First-principles data

transition-state theory on r²SCAN+rVV10 run on bare CoSi2(111), ending in a Si-Co-Si trilayer, reaction [C6H5N]H* + Hf(NMe2)4 → [C6H5N]Hf(NMe2)3* + HNMe2 (Hf(NMe2)4 = tetrakis(dimethylamido)hafnium) at a full inhibitor layer of aniline (bound by aniline → C6H6N* + H*; 3.6 per nm²), 1.10 nm² cell, gas at 10 Pa (remark: not checked against measurements; from a constrained structure, not a true saddle; the final products' energy is unknown; with estimated vibrations) finished: log10 of the site-normalized net reaction rate in s⁻¹ at 150 °C, with competing channels neglected = -64.1, log10 of the site-normalized net reaction rate in s⁻¹ at 250 °C, with competing channels neglected = -53.4, log10 of the site-normalized net reaction rate in s⁻¹ at 350 °C, with competing channels neglected = -46.1
transition-state theory on r²SCAN+rVV10 run on clean (0001) surface of ruthenium, reaction Ru(acac)3 → Ru(acac)2* + acac* (Ru(acac)3 = tris(acetylacetonato)ruthenium) at a full inhibitor layer of acetic acid (bound by AcOH → C2H3O2* + ½ H2; 7.6 per nm²), less one molecule per cell,, surface cell area 1.57 nm², p = 10 Pa (remark: not checked against measurements; a surface atom is drawn up, over an unknown barrier; from a constrained structure, not a true saddle; the final products' energy is unknown; with estimated vibrations) finished: log10 of the site-normalized net reaction rate in s⁻¹ at 150 °C, with competing channels neglected = -69.0, log10 of the site-normalized net reaction rate in s⁻¹ at 250 °C, with competing channels neglected = -57.2, log10 of the site-normalized net reaction rate in s⁻¹ at 350 °C, with competing channels neglected = -49.2
optB88-vdW//r²SCAN+rVV10 run on bare amorphous Al2O3 substrate, reaction Ru(tmm)(CO)3 → RuC7H6O3* (in which its C bonds to the surface's O; Ru(tmm)(CO)3 = tricarbonyl(trimethylenemethane)ruthenium), slab cell with a surface area of 1.11 nm² (remark: not checked against measurements; one patch of a glass that a learned potential made) finished: energy change of reaction from isolated reactants to adsorbed products = -1.04 eV
ωB97M-V//r²SCAN+rVV10 run on Si0.5Ge0.5(100)-(2×1), with one Cl on each dimer atom, (tert-butyl)phosphine adsorbed, 1.22 nm² cell (remark: not checked against measurements; a lower, reacted state exists; one random arrangement of the alloy) finished: adsorption energy for molecular (undissociated) adsorption, negative if favourable = -0.33 eV
optB88-vdW//r²SCAN+rVV10 run on TiN(100) (clean surface), bis(ethylcyclopentadienyl)ruthenium adsorbed on a full inhibitor layer of imidazole (bound by imidazole → C3H3N2* + ½ H2; 3.9 per nm²), less one molecule per cell,, slab cell with a surface area of 1.78 nm² (remark: not checked against measurements; the inhibitors move aside, over an unknown barrier) finished: adsorption energy for molecular (undissociated) adsorption, negative if favourable = -1.60 eV
transition-state theory on rev-vdW-DF2//r²SCAN+rVV10 run on a-Si3N4 with 4.3 NH2/nm² and 4.3 NH/nm², tetrakis(dimethylamido)hafnium adsorbed on a full inhibitor layer of pinacolborane (bound by HBpin + H* → BC6H12O2* + H2; 1.7 per nm²), slab cell with a surface area of 1.16 nm² (remark: not checked against measurements; one patch of a glass that a learned potential made; the slab has a lower form; with estimated vibrations) finished: molecular desorption activation energy from the local Arrhenius slope at 250 °C = 0.64 eV, log10 k_des (k_des in s⁻¹) for desorption of the intact molecule at 150 °C = 11.5, log10 k_des (k_des in s⁻¹) for desorption of the intact molecule at 250 °C = 13.0
transition-state theory on rev-vdW-DF2//r²SCAN+rVV10 run on bare amorphous HfO2 substrate, reaction [C6H6N]* + Ru(tmm)(CO)3 → [C6H6N]Ru(tmm)(CO)2* + CO (Ru(tmm)(CO)3 = tricarbonyl(trimethylenemethane)ruthenium) at a full inhibitor layer of aniline (bound by aniline → C6H6N* + H*; 1.7 per nm²), surface cell area 1.19 nm², p = 10 Pa (remark: not checked against measurements; an unconfirmed saddle; one patch of a glass that a learned potential made; with estimated vibrations) finished: log10 of the site-normalized net reaction rate in s⁻¹ at 150 °C, with competing channels neglected = -20.8, log10 of the site-normalized net reaction rate in s⁻¹ at 250 °C, with competing channels neglected = -17.0, log10 of the site-normalized net reaction rate in s⁻¹ at 350 °C, with competing channels neglected = -14.4
HSE06-D3(BJ)//r²SCAN+rVV10 run on amorphous SiO2 with 4.1 OH/nm², reaction O-H* + Mo(MeCp)(CO)2(NO) → O-Mo(CO)2(NO)* + MeCpH (Mo(MeCp)(CO)2(NO) = dicarbonyl(methylcyclopentadienyl)(nitrosyl)molybdenum) at a full inhibitor layer of bis(dimethylamino)dimethylsilane (bound by SiMe2(NMe2)2 + H* → SiC4H12N* + C2H7N; 2.1 per nm²), slab cell with a surface area of 1.45 nm² (remark: not checked against measurements; from a constrained structure, not a true saddle; one patch of a glass that a learned potential made; the slab has a lower form) finished: transition-state level, with the zero of energy at the separated reactants = 1.19 eV, E_a from the adsorbed state = 2.01 eV, ΔE_TS = E_TS(with inhibitor) − E_TS(without inhibitor), best site on each surface = 0.65 eV